First-principles data

Calculations on Cs$_2$AgSbBr$_6$ in P4/mmm (pressurized to 6 GPa) with DFT-PBEsol yield a density of electronic states g(E) within roughly 0.2 eV on either side of the Fermi level of 0.127 states/eV per atom. Calculations on ReSSe in P-6m2 with r2SCAN+rVV10 (remark: doubtful: it includes the strain energy of another functional's geometry) yield an E$_f$ of -0.2 eV atom⁻¹. In experiments on unstrained Sb2S3 (Pnma), the smallest direct gap is 1.72 eV (single crystal, direct, optical absorption). With PBE+D3(BJ), we obtain for Sb$_2$S$_3$ in R$\bar{3}$m (+0.5% biaxial strain parallel to (0001)) a theoretical minimum direct energy gap of 0.189 eV. Calculations on Zr$_2$HfSiO$_8$ in Cmmm with DFT-r2SCAN yield a m$_e$* of 0.83 m₀.